formula & symmetry & theory & bulk elastic modulus [GPa] & measured \\
\hline
tetragonal Li31Cu(CN2)16 & No. 121 & r2SCAN & 54 & - \\
cubic Ce7SnO16 & No. 225 & r2SCAN & 191 & - \\
Sc6GeTe5 & C2/m & r²SCAN+rVV10 & 68 & - \\
cubic ZnO & No. 216 & r²SCAN+rVV10 & 154 & ZnO (hexagonal, P63mc): bulk modulus 143 GPa (293 K, polycrystal average from single-crystal data) \\
trigonal Se2S7 & No. 144 & r²SCAN+rVV10 & 11 & - \\
trigonal Li2CaHgAl6Si6O24 & No. 147 & r2SCAN & 94 & - \\
tetragonal K2MgSiTe4 & No. 121 & r2SCAN & 20 & - \\
trigonal Co3Ni8IrSb12 & No. 162 & r2SCAN & 127 & - \\
orthorhombic MgGaAlON2 & No. 36 & r2SCAN & 162 & - \\
Mg4Sb2O9 & P-3c1 & r2SCAN & 156 & - \\
tetragonal MgHgSn2P4 & No. 82 & r²SCAN+rVV10 & 67 & - \\
rhombohedral Ti7Nb2N9 & No. 166 & r2SCAN & 305 & - \\
BaHgSe & P4/nmm & r²SCAN+rVV10 & 32 & - \\
tetragonal CaRh2ZnP & No. 129 & r2SCAN & 135 & - \\
monoclinic Pd4P5S3 & No. 4 & r2SCAN & 88 & - \\
monoclinic Ce2MgZr5N10 & No. 8 & r2SCAN & 200 & - \\
trigonal CaMgAl4C4 & No. 164 & r2SCAN & 138 & - \\
orthorhombic AgCdF3 & No. 62 & r2SCAN & 77 & - \\
tetragonal Fe2Ti2TeSe & No. 115 & r²SCAN+rVV10 & 166 & - \\
Y4ScN4F2 & P-3m1 & r²SCAN+rVV10 & 134 & - \\
rhombohedral YInS2 & No. 166 & r²SCAN+rVV10 & 49 & - \\
tetragonal MgHf3N4 & No. 139 & r2SCAN & 255 & - \\
monoclinic VO2(OH) & No. 14 & r²SCAN+U+rVV10 & 41 & - \\
orthorhombic ScMoGa6 & No. 65 & r2SCAN & 117 & - \\
orthorhombic Mo2AlB2 & No. 59 & r2SCAN & 256 & - \\
trigonal ZnMnTeO6 & No. 163 & r²SCAN+U & 151 & - \\
rhombohedral Al3V3O8 & No. 166 & r2SCAN & 218 & - \\
monoclinic Hf4O7(CO3) & No. 4 & r2SCAN & 148 & - \\
orthorhombic Ni3O4 & No. 65 & r2SCAN & 168 & - \\
orthorhombic ErZn2 & No. 74 & r2SCAN & 78 & - \\
orthorhombic Nb5MoC6 & No. 63 & r2SCAN & 318 & - \\
Ca2Rh2In & C2/c & r2SCAN & 71 & - \\